Al2 Zn1 Zr1 (P4/mmm, #123)
functional: HSE06
density of states within about 0.4 eV of the Fermi level: 0.211 states/eV per atom

Al1 O4 V1 (Cmcm, #63)
functional: HSE06
calculated band gap: 4.75 eV

Ag1 Au1 In4 (P4/mmm, #123)
functional: GGA-PBEsol
formation energy: -0.14 eV/atom

Br2 I1 Rb1 (R3̄m, #166)
functional: r²SCAN
hole mass (harmonic mean over directions): 1.348 m_e

Be2 Hg1 Mg1 Te4 (P3m1, #156)
functional: LDA
electron effective mass: 0.11 m_e

Ag1 Ga2 La1 (R3̄m, #166)
functional: HSE06
density of states within about 0.2 eV of the Fermi level: 0.378 states/eV per atom
mean Fermi velocity: 6.855 10⁵ m/s
shear modulus (Hill average): 37.36 GPa
Young's modulus (Hill average): 94.98 GPa
elastic constant C11: 136.6 GPa
elastic constant C12: 48.47 GPa

Ca1 Ge4 Ir4 Sr1 (Cmmm, #65)
functional: HSE06
lowest optical phonon at the zone centre (negative if imaginary): 81.32 cm⁻¹

PtPdNi2Si2 (P3m1)
functional: r²SCAN
volume: 13.4 Å³/atom

Ag1 Pd1 Zn3 (C2/c, #15)
functional: PET-OMat-S (machine-learned potential)
formation energy: -0.25 eV/atom

Cu2 Se1 Sn1 Te3 Zn1 (Cm, #8)
functional: HSEsol
volume: 26.5 Å³/atom

Bi2 O6 Sr1 (P3̄1m, #162), pressure: 12 GPa
functional: MVS
calculated smallest direct gap: 2.797 eV

Au1 I2 In1 (C2/m, #12), uniaxial [100] strain of +0.5%
functional: B1WC
calculated band gap: 1.11 eV

Ge1 Sb4 Sn1 Zn2 (I4̄, #82)
functional: HSE06
electron effective mass: 0.03 m_e

Au1 Bi1 Sn1 (F4̄3m, #216)
functional: PET-OMat-S (machine-learned potential)
formation energy: -0.08 eV/atom

MgHgZn2Se4 (P-4m2), -1.5% biaxial strain in the (001) plane
functional: HSE06
strain normal to the (001) plane: 1.860 %

Fe2 Na1 S4 Tl1 (Cm, #8)
functional: SCAN
remark: not the ground state; doubtful: it includes the strain energy of another functional's geometry
formation energy: -0.48 eV/atom

C4 Nb2 Ru1 W1 (P3m1, #156)
functional: GGA-PBEsol
bulk modulus: 329 GPa

Cl6 Cs2 Po1 (Fm3̄m, #225)
functional: HSE06
calculated band gap: 4.14 eV

Ba2 Lu2 O5 (P4/mmm, #123)
functional: HSE06
calculated smallest direct gap: 3.443 eV

PbBrI (R-3m), at 1 GPa
functional: HSE06+D3
calculated smallest direct gap: 2.825 eV

S1 Se2 Te1 Zn4 (Pmm2, #25), strained +1.2% in shear between [100] and [010]
functional: r²SCAN
calculated smallest direct gap: 1.572 eV

MgS2 (Pa-3)
functional: GW (G₀W₀@r2SCAN)
calculated band gap: 4.37 eV

GaAl4BAs6 (Cm)
functional: r2SCAN+D3(BJ)
formation energy: -0.39 eV/atom

Cu2 In1 Pd2 Sn1 (I4mm, #107), (110) in-plane biaxial strain of +1.6%, no out-of-plane cell relaxation
functional: r²SCAN
remark: without LO-TO splitting
highest zone-center phonon: 190 cm-1